DFT results

| compound | space group | case | functional | electron affinity (EA) [eV] |
|---|---|---|---|---|
| calcium ruthenium oxide (Ca4Ru2O9) | P21/c, No. 14 | (100) surface, terminated by half a plane of Ca over O and CaO, from the bulk band edges | r2SCAN meta-GGA | 1.7 |
| AlCuSeS | Cc, No. 9 | (110) surface, terminated by Cu over Se, from the bulk band edges | HSE06 hybrid DFT | 3.2 |
| nickel chromium sulfide (NiCr2S4) | C2/m, No. 12 | (20-1) surface, terminated by S over Cr, from the bulk band edges | r2SCAN meta-GGA | 5.2 |
| barium strontium niobium oxide (Ba3SrNb2O9) | P-3m1, No. 164 | (0001) surface, terminated by half a plane of Sr over BaO3, from the bulk band edges | HSE06 hybrid DFT | -1.0 |
| potassium barium iron oxide (KBaFeO3) | Cmce, No. 64 | (021) surface, terminated by BaFeO2 over K, from the bulk band edges | HSE06 hybrid DFT | -0.1 |
| SrSnS2 | P21/c | (010) surface, ending in SrSnS over S, from the bulk band edges | HSE06 hybrid DFT | 2.2 |
| Rb5GeP3 | Pnma, No. 62 | (100) surface, terminated by Rb over Rb and P, from the bulk band edges | HSE06 hybrid DFT | 1.2 |
| CdGeN2 | I-42d, No. 122 | (101) surface, terminated by half a plane of N over Cd, from the bulk band edges | r2SCAN meta-GGA | 4.0 |
| Ca-Mn-Bi compound CaMn2Bi2 | P21/m, No. 11 | (001) surface, terminated by Bi over Mn, from the bulk band edges | r2SCAN meta-GGA | 4.2 |
| LaY(AsO4)2 | I-4 | (001) surface, ending in 2 O over YAs, from the bulk band edges | r2SCAN meta-GGA | 3.0 |
| Sr3Se2S | Immm, No. 71 | (001) surface, terminated by Se over Sr, from the bulk band edges | HSE06 hybrid DFT | 2.2 |
| mercury zinc selenide (HgZn2Se3) | Cc, No. 9 | (010) surface, terminated by HgZnSe over Se, from the bulk band edges | r²SCAN+rVV10 | 5.0 |